formula; symmetry; functional; mass density [g cm⁻³]; energy above the lowest-energy combination of other phases [meV per atom]; cohesion energy [eV atom⁻¹]; DOS at E_F [per eV per atom]
Ti₂ScGeN₂; No. 186; r²SCAN; 5.39; 67; 6.02; 0.43